Simulation summary

the reaction CH3NH* → CH3* + NH* on Si-terminated HfSi(210) (axes b < c < a) | optB88-vdW//rev-vdW-DF2 (remark: the same calculation in rev-vdW-DF2 missed its lab check) | ETS − EIS, with the adsorbed reactant as initial state 1.29 eV
dissociation of adsorbed HCHO into adsorbed HCO and H on Ir(111) at an EtCp precoverage of 1.9 nm⁻², slab area 1.61 × 10⁻¹⁴ cm² per cell | RPBE//rev-vdW-DF2 (remark: the saddle is mainly another motion than the bond's breaking) | ETS − EIS, with the adsorbed reactant as initial state 0.20 eV | transition-state energy relative to the separately adsorbed products 1.20 eV
Zr(NMe2)4 adsorbed on amorphous HfO2 with 6.7 F per nm², adsorbed without dissociation, 0.84/nm² | r2SCAN+rVV10 (remark: one small patch, and a learned potential made the glass; the surface is metastable, as it has a lower form) | surface preparation energy (distortion to the adsorption geometry) 0.63 eV | adsorbate preparation energy 1.09 eV | interaction energy of the strained adsorbate and surface in the distortion/interaction analysis -4.69 eV | adsorption energy contribution from nonlocal vdW correlation -1.02 eV
SiHCl3 adsorbed on the bare (111) facet of Pt, coverage 0.94 per nm², reacted: split into SiCl3 (on Pt) and H (on Pt), 1 Si-H bond opened | vdW-DF2 (remark: the same calculation in r2SCAN+rVV10 missed its lab check; other products may be lower) | energy of reactive adsorption from the gas phase, negative for exothermic adsorption -1.34 eV
interstitial oxygen in amorphous gallium zinc oxide (Ga:Zn = 1:2), at a site where it rests at charge 0 as a peroxide ion, with O bonded to Zn at 1.97 Å, Zn at 2.04 Å, Zn at 2.20 Å, and O bonded to Zn at 2.01 Å, Ga at 2.20 Å, Zn at 2.50 Å, Fermi level at the conduction band minimum, against ½O2 | HSE06 (relaxed in HSE06) (remark: a learned potential made the glass; not checked against measurements, and a related check on crystals missed; one site in one model) | formation energy in charge state -2 -1.81 eV
rutile titanium(IV) oxide (space group #136), vanadium incorporated on the titanium sublattice, charge -1, spin 1, about D2h symmetry, nucleus: V with 6 O at 2.00 to 2.01 Å, part of the defect and with the most spin | HSE06 (remark: not checked against measurements) | quadrupole coupling constant e²qQ/h for ⁵¹V 7.76 MHz | electric field gradient asymmetry parameter 0.09
(100) silicon with a 2×1 dimer reconstruction and every dimer atom singly H-terminated, etch step (*Si)2(*SiH)Si• + FNO(g) → (*Si)2(*SiH)SiF + NO(g) (the dangling bond taking F from FNO), simulation box with 1.18 nm² in-plane area | HSE06-D3(BJ)//r2SCAN+rVV10 with a ωB97M-V cluster correction (remark: not checked against measurements; other bonds change too) | energy of reaction for infinitely separated reactants and products -3.26 eV | final-state energy relative to the separated reactants (products still adsorbed) -4.76 eV | desorption energy E_des of the volatile product 1.50 eV
rhombohedral lanthanum aluminium oxide, strontium incorporated on the lanthanum sublattice, net spin moment: 1 μB for charge 0, 0 μB for charge -1 | HSE06 | generalized coordinate change ΔQ, charge states 0/-1 2.43 amu^½ Å | maximum atomic displacement between charge states 0 and -1 0.12 Å
free-standing ZrO2 slab (parent phase: monoclinic P21/c, orientation: (010), cation layers: 6), 2 N substituted for 3 O, 1× per 27 Å² surface cell on each side | r2SCAN+rVV10 (remark: the same calculation in HSE06 missed its lab check; the k-mesh can miss a band edge) | ionization energy (IE) from the bulk VBM to the mean vacuum level of the two faces 6.13 eV
fluorinated wurtzite ZnO(0001) at a bridging F density of 5.6 per square nanometre, etch step *ZnF + HF(g) → *ZnF-F + H (on 1 O), where F is shared with Zn and Zn (HF splitting its H-F bond), site Zn initially bonded to O (1.93 Å), O (1.93 Å), O (1.94 Å) and F (2.07 Å), 1.08 nm² cell | rev-vdW-DF2//r2SCAN+rVV10 (remark: not checked against measurements; a barrierless path may exist; the polar slab has an unscreened field) | activation energy Ea with respect to the adsorbed reactant state 1.27 eV | transition-state energy minus the sum of the isolated reactant energies 0.36 eV | Ea (reverse) 0.50 eV
gallium mononitride, magnesium incorporated on the gallium sublattice next to magnesium incorporated on the gallium sublattice, charge -1, spin 1/2, about Cs symmetry, nucleus: N with 3 Ga at 1.91 to 1.92 Å and 1 Mg at 2.06 Å, 3.2 Å from the atom with the most spin | r2SCAN on HSE06 geometries (remark: in a test radical the isotropic part was over 25% off the all-electron value) | isotropic ¹⁴N hfcc 6.65 MHz | ¹⁴N anisotropic hyperfine constant b (A∥ = a + 2b) 4.28 MHz
clean CoSi2(111) surface with Si–Co–Si trilayer termination, intact adsorbed Al(NMe2)3, θ = 0.91 nm⁻² | r2SCAN on r2SCAN+rVV10 geometries | Φ (with adsorbate) 3.89 eV
reaction Si3H8* → SiH3SiH2* + SiH3* on Ni-terminated δ-Ni2Si(100) (axes b < a < c) precovered with 5.7 Cl per nm², slab area 1.05 × 10⁻¹⁴ cm² per cell | harmonic transition-state theory on optB88-vdW//rev-vdW-DF2 (remark: the same calculation in rev-vdW-DF2 missed its lab check on clean surfaces' barriers; only an estimate, as no saddle converged) | log10(sr) at 300 °C, with sr the reactive sticking coefficient without blocking by the layer -0.9
a-Ga-Zn-O (cation ratio Ga:Zn = 1:5), O atom (bonded to 3 Ga; 3.53 Å from the defect) at interstitial H (charge -1; as a hydroxyl; nearest metals Ga at 2.3 Å, Zn at 2.6 Å, Zn at 2.7 Å, Ga at 2.7 Å and Ga at 3.4 Å) | r²SCAN (remark: not checked against measurements; a learned potential made the glass; metals trap two of the electrons, and in HSE06 such forms are almost never as stable as charge +1; without the cell's charged background, about 0.2 eV higher per unit of positive charge; with the core hole its sign may differ) | initial-state ΔBE(O 1s) vs. the O mean in the defect-free film 0.15 eV | initial-state contribution to the O 1s binding energy shift, referenced to the same atom with no defect present -0.10 eV
a single Cu adatom at a close-packed step of Au(100) | transition-state theory on PBEsol with r2SCAN+rVV10's prefactor (remark: the same calculation in r2SCAN+rVV10 missed its lab check on barriers) | terrace site-to-site jump frequency per path at 25 °C 0.0095 s⁻¹ | terrace site-to-site jump frequency per path at 100 °C 8.3 s⁻¹ | terrace site-to-site jump frequency per path at 250 °C 19000 s⁻¹ | terrace site-to-site jump frequency per path at 400 °C 1.4e+06 s⁻¹
AlN(0001), with OH on three in four of the top Al atoms and H2O on the rest, surface O atom (bonded to 2 H and Al; donating 2 H bonds to O; level with the adsorbate-free surface's top heavy atom; O-Al 1.82 Å) beside reacted acetic acid (split into C2H3O2 (on Al) and H (on O)), coverage 1.00 per nm² | r2SCAN ΔSCF on r2SCAN+rVV10 geometries (remark: its lab check passed, but had no case like this; the slab has an unscreened polarization field; the surface is metastable, as it has a lower form; the slab's own field lowers the top's lines by roughly 0.55 eV against the substrate's; other products may be lower) | binding energy Eb of the oxygen 1s level with respect to the vacuum level of the surface without adsorbates (calibrated to one measured line) 537.88 eV
bare (110) face of W, one impact of a neutral 50 eV Ar atom, target at 0 K, bombarded at 75° to the normal, line of incidence 1.79 and 1.24 Å from two W atoms in the top surface plane, depth zero at the highest host atom, negative on the vacuum side | r2SCAN molecular dynamics (remark: one trajectory, not a mean) | depth coordinate of the projectile at time 25.9 fs -3.27 Å | depth coordinate of the projectile at time 30.1 fs -3.11 Å | depth coordinate of the projectile at time 64 fs -1.96 Å | depth coordinate of the projectile at time 94 fs -2.15 Å | depth coordinate of the projectile at time 127.9 fs -3.17 Å | depth coordinate of the projectile at time 161.6 fs -4.32 Å
Ru2Al3 (space group #139), freestanding 1.31-nm-thick (110)-oriented thin film, 6-monolayer film, J ∥ [1-1-1], 300 K | RPBE on rescaled r2SCAN geometries (remark: not checked against measurements) | Sharvin conductance per unit width with EF shifted by -0.2 eV 5.79 G₀/nm | Sharvin conductance per unit width with EF shifted by -0.1 eV 5.85 G₀/nm | Sharvin conductance per unit width with EF shifted by +0.1 eV 6.38 G₀/nm | Sharvin conductance per unit width with EF shifted by +0.2 eV 5.32 G₀/nm
a-In-Zn-O (cation ratio In:Zn = 1:2), Zn atom (bonded to 4 O at 1.94 to 2.15 Å), pristine structure from quench run 4 | r²SCAN (remark: such values missed their lab check; a learned potential made the glass) | ⁶⁷Zn quadrupole coupling C_Q (eQV_zz/h) -26.2 MHz | quadrupolar asymmetry parameter ηQ 0.24
cubic rocksalt (B1) AlN with 4.17% antimony substitution on the cation sublattice, stress-free, Al46Sb2N48 SQS supercell, one configuration | LDA (remark: the same calculation in r2SCAN+rVV10 missed its lab check) | relative energy (wurtzite phase = 0) 285.4 meV per formula unit
Cu (space group Fm-3m), cleavage through a sheet of Ag on Cu sites in the (111) plane, 18.09 Ag per nm² or 1 per primitive cell of the plane, neutral cell, cut between atomic planes 2.06 Å apart | PBEsol on rescaled r2SCAN geometries (remark: not checked against measurements) | ideal work of separation to form two relaxed surfaces 2.31 J/m^2
reaction H2* + O* → OH* + H* on Si-terminated Mo3Si(110) precovered with 14.8 O per nm², slab area 1.35 × 10⁻¹⁴ cm² per cell | RPBE//rev-vdW-DF2 (remark: the layer has a lower arrangement that the search missed; the surface itself rearranges) | transition-state energy relative to that on the clean surface, both referenced to the gas phase 0.13 eV
free-standing (0001) La2O3 slab (hexagonal, P-3m1) comprising 4 cation layers, 1 substitutions of 2 N for 3 O on each face per 53 Å² cell, 2×2 supercell, hkl referred to 3.9 × 3.9 × 6.1 Å | HSE06 on r2SCAN+rVV10 geometries (remark: not checked against measurements; the k-mesh can miss a band edge) | average bulk-based EA of the two surfaces 0.54 eV
a-InGaZnO (In:Ga:Zn = 2:1:2), Zn atom (bonded to 4 O; 3.62 Å from the defect) at an O vacancy holding two H (charge 0; as two H on metals; the missing O was bonded to 3 In and 1 Zn; nearest metals In at 2.0 Å, Zn at 2.1 Å, In at 2.2 Å, In at 2.3 Å and Zn at 3.6 Å) | r²SCAN (remark: not checked against measurements; a learned potential made the glass; with the core hole its sign may differ) | initial-state ΔBE(Zn 1s) vs. the Zn mean in the defect-free film 0.07 eV | initial-state contribution to the Zn 1s binding energy shift, referenced to the same atom with no defect present 0.03 eV